First-principles data

At the HSE06 level, a neutral missing Pb atom (site 1 of 2) in NaScPb2O6 (R3) (30-atom supercell, elemental reference states) (remark: doubtful: it includes the strain energy of another functional's geometry) shows a formation energy of 8.54 eV. At the r2SCAN level, HfPd2P2 (P-3m1) shows a DOS within ~0.2 eV of E_F of 0.602 states/eV per atom. According to r²SCAN+rVV10+SOC, In substituting for Sn in Zr5Sn3C (P63/mcm) (1 in 12) has a DOS within ~0.4 eV of E_F of 0.535 states/eV per atom. At the WC level, CuFeS2 (I-42d) (remark: not the ground state; doubtful: it includes the strain energy of another functional's geometry) shows an enthalpy of formation of -0.32 eV atom⁻¹. In experiments on it, the formation enthalpy is -45.5 kcal/mol (298 K). At the HSE06 level, a Ge-on-O substitution (next to 1 Sn) in Ruddlesden-Popper dibarium stannate (I4/mmm) (substituted fraction x = 1/20) shows a calculated widest gap in the density of states around E_F of 1.687 eV, a calculated E_LUMO − E_HOMO of 1.687 eV, a cell spin magnetic moment of 2 μ_B and a maximum atom-resolved spin moment of 0.724 μ_B. According to r2SCAN, the (110) face of LaNiBi (F-43m) (7.0 Å slab) (remark: doubtful: the gap is so narrow that the bands may be crossed or inverted) has a calculated minimum direct band gap of 0.063 eV. At the r²SCAN+SOC level, the (110) face of MgZr (P4/nmm) (10.8 Å slab) shows a DOS within ~0.2 eV of E_F of 1.042 states/eV per atom. At the r2SCAN level, a neutral missing Sb atom (next to 4 Al) in GaAl4P2Sb3 (Imm2) (30-atom supercell, elemental reference states) shows a formation energy of 3.59 eV. At the r2SCAN level, a Mg-on-Mo substitution in MoAl5 (R-3c) (substituted fraction x = 1/8) shows a cell length a of 4.916 Å, a c-axis lattice parameter of 26.41 Å, a mean distance between the dopant and its 12 nearest neighbours of 2.846 Å and a change in cell volume per atom of 1.292 %. According to v2-sregTM, Nb5AlSn2 (C2/c) (remark: doubtful: the cells may differ in a second way, such as a distortion that only some of them made, so their differences needn't come from the stated change) has a DOS within ~0.4 eV of E_F of 0.625 states/eV per atom. According to PBEsol, La3BiSe2 (P-3m1) has a C33 of 90.92 GPa, a C44 of 56.69 GPa, a ν (Hill average) of 0.286, a v_L (polycrystal) of 3.934 km s⁻¹, a transverse wave speed c_T in a polycrystalline solid of 2.153 km s⁻¹ and a Debye temperature from elastic constants of 230.6 K. According to HISS, Zr substituting for Hf in a sheet of HfS2 (1 in 16) has a valence band maximum below the vacuum level of 7.50 eV. At the PBEsol level, the (001) surface of TiNiP (Pnma) (10.3 Å film) shows a surface formation energy of 2.50 J m⁻². According to HSE06, the (110) face of magnesium metasilicate post-perovskite (7.7 Å slab) has a calculated band gap E_g of 4.50 eV. Experimentally, bulk MgSiO3 (enstatite, Pbca) has a band gap of 8.8 eV (300 K, normal-incidence specular reflectance). According to PBEsol, the (010) face of NiSbAs (Pmn2_1) (9.8 Å slab) has a surface formation energy of 1.21 J m⁻². According to HSE06, a Pb-on-Sn substitution in SrSnF6 (P312) (substituted fraction x = 1/6) has a cell length a of 5.574 Å, a c-axis lattice parameter of 5.311 Å, a mean distance between the dopant and its 6 nearest neighbours of 2.062 Å and a change in cell volume per atom of 0.976 %.